Computed values

Calculations on a bilayer of GaSe-type GaInS2 (S-In-Ga-S from the bottom) on PtSe2 in AbC BaaB stacking (sites lettered from the bottom, anions in capitals, strained to a common lattice) with rev-vdW-DF2 (remark: not checked against measurements) yield an E_VBM − E_vac (top side) of -5.468 eV and a conduction band edge with respect to the vacuum level above the slab of -4.392 eV.
With HSE06 on r²SCAN+rVV10 geometries, we obtain for a GaSe/CuBiP2Se6 heterostructure (monolayer on polar monolayer) (√3×√3 on 1×1 cells, rotated by 30°, the polar layer strained to fit, the polar layer's dipole towards GaSe, which lies on its side with the Cu) (remark: not checked against measurements) a valence band maximum relative to the vacuum above (at 0.50 of the way from Γ to M in the supercell's folded zone) of -5.970 eV, a layer 1 character of the valence-band maximum (bottom layer = 1) of 86 %, a layer 2 character of the valence-band maximum (bottom layer = 1) of 14 %, a lowest conduction band energy (at Γ of the folded supercell zone) minus the top vacuum energy of -3.776 eV, a fraction of the CBM state localized on layer 1 from the bottom of 84 % and a fraction of the CBM state localized on layer 2 from the bottom of 16 %.
With r²SCAN+rVV10, we obtain for an NbOI2-type monolayer of TaOCl2 (relaxed from a polar start) (remark: not checked against measurements; it has no polar well) a valence-band maximum (VBM) at S vs. vacuum above the slab of -5.968 eV and an EC(Y) − E_vac,top of -4.778 eV.
With r²SCAN+rVV10, we obtain for a bilayer of PtSSe (Se-Pt-S from the bottom) on HfS2 in AbC AcB stacking (sites lettered from the bottom, anions in capitals, strained to a common lattice) (remark: not checked against measurements) a valence band edge Ev relative to the upper vacuum level (at fractional position 0.41 along the line from Γ to K) of -6.670 eV, a layer 1 character of the valence-band maximum (bottom layer = 1) of 1 %, a layer 2 character of the valence-band maximum (bottom layer = 1) of 99 %, a conduction band edge at M with respect to the vacuum level above the slab of -5.874 eV, a fraction of the CBM state localized on layer 1 from the bottom of 99 % and a fraction of the CBM state localized on layer 2 from the bottom of 1 %.
With r²SCAN+rVV10, we obtain for a bilayer of ZrSSe (Se-Zr-S from the bottom) on HfSe2 in AbC BaC stacking (sites lettered from the bottom, anions in capitals, strained to a common lattice) (remark: not checked against measurements) an absolute Γ-point VBM position (referenced to the vacuum above) of -5.900 eV, a layer 1 character of the valence-band maximum (bottom layer = 1) of 99 %, a layer 2 character of the valence-band maximum (bottom layer = 1) of 1 %, a conduction band edge at M with respect to the vacuum level above the slab of -5.132 eV, a fraction of the CBM state localized on layer 1 from the bottom of 0.00 % and a fraction of the CBM state localized on layer 2 from the bottom of 100 %.
Calculations on the AbA–BcB stacking of bilayer MoSSe with its S-Mo-Se sheets in S-to-S contact (under a vertical pressure of 1 GPa, sites lettered from the bottom, anions in capitals) with r²SCAN+rVV10 (remark: not checked against measurements) yield an absolute Γ-point VBM position (referenced to the vacuum above) of -4.826 eV, a layer 1 character of the valence-band maximum (bottom layer = 1) of 47 %, a layer 2 character of the valence-band maximum (bottom layer = 1) of 53 %, an EC(K) − E_vac,top of -3.924 eV, a fraction of the CBM state localized on layer 1 from the bottom of 100 % and a fraction of the CBM state localized on layer 2 from the bottom of 0.00 %.
With rev-vdW-DF2 with spin-orbit coupling, we obtain for a bilayer of α-In2Se3-type Al2Te3 (fourfold side up) on α-In2Se3-type Al2Te3 (fourfold side down) in AbBcA BcAaB stacking (sites lettered from the bottom, anions in capitals) (remark: not checked against measurements) a VB maximum at 0.26 of the Γ-to-M segment (upper vacuum level set to zero) of -4.343 eV, a layer 1 character of the valence-band maximum (bottom layer = 1) of 50 %, a layer 2 character of the valence-band maximum (bottom layer = 1) of 50 %, a conduction-band minimum E_CBM at fractional position 0.87 along Γ→M, with the vacuum level above set to zero of -3.661 eV, a fraction of the CBM state localized on layer 1 from the bottom of 50 % and a fraction of the CBM state localized on layer 2 from the bottom of 50 %.
Calculations on a bilayer of MoSiGeN4 (N-Si-N-Mo-N-Ge-N from the bottom) on WSi2N4 in AbBcBbA CaAbAaC stacking (sites lettered from the bottom, anions in capitals, strained to a common lattice) with HSE06 on r²SCAN+rVV10 geometries (remark: not checked against measurements) yield an absolute Γ-point VBM position (referenced to the vacuum above) of -6.181 eV, a layer 1 character of the valence-band maximum (bottom layer = 1) of 92 %, a layer 2 character of the valence-band maximum (bottom layer = 1) of 8 %, an EC(K) − E_vac,top of -4.218 eV, a fraction of the CBM state localized on layer 1 from the bottom of 0.00 % and a fraction of the CBM state localized on layer 2 from the bottom of 100 %.